DFT results

Task: estimate the RPBE result for Ir1 Si1 (Pnma) (MnP-type, b < a < c, uniaxial tension along [001], all other stress components relaxed).
Answer: true tensile stress (at 1% tensile strain) 1.74 GPa, true tensile stress (at 2.5% tensile strain) 4.55 GPa, true tensile stress (at 5% tensile strain) 8.98 GPa, true tensile stress (at 7.5% tensile strain) 13.2 GPa, true tensile stress (at 10% tensile strain) 16.8 GPa and true tensile stress (at 12.5% tensile strain) 19.9 GPa

Q: What does DFT-PBEsol give for N1 Nb1 (Fm-3m) (stretched along [221], otherwise unconstrained) (remark: in r2SCAN the structure is unstable, or nearly so, even before it's strained)?
A: The true tensile stress (at 27.5% tensile strain) is 53.8 GPa, the true tensile stress (at 30% tensile strain) is 56.1 GPa, the true tensile stress (at 32.5% tensile strain) is 56.6 GPa, the true tensile stress (at 35% tensile strain) is 56.0 GPa, the true tensile stress (at 37.5% tensile strain) is 55.5 GPa and the true tensile stress (at 40% tensile strain) is 54.5 GPa.